First-principles data

Formula & System & Functional & Remark & ΔE$_{B}$(Ge 2p) relative to the perfect crystal (initial state, mean of 3 atoms 3.1 Å from the defect centre) [eV] & ΔE$_{B}$(Ge 2p) relative to the perfect crystal (initial state, mean of 3 atoms 3.2 Å from the defect centre) [eV] & ΔE$_{B}$(Ge 2p) relative to the perfect crystal (initial state, mean of 5 atoms 4.2 Å from the defect centre) [eV] & ΔE$_{B}$(Ge 2p) relative to the perfect crystal (initial state, mean of 3 atoms 5.0 Å from the defect centre) [eV] & ΔE$_{B}$(Ge 2p) relative to the perfect crystal (initial state, mean of 3 atoms 5.1 Å from the defect centre) [eV] \\
\hline
germanium & pair made of a substitutional indium impurity and a substitutional sulfur impurity, at the measured lattice, charge +1 & r²SCAN & such values missed their lab check; one k-point can split like atoms by about 0.3 eV & 1.01 & -0.21 & 0.31 & 0.29 & 0.09 \\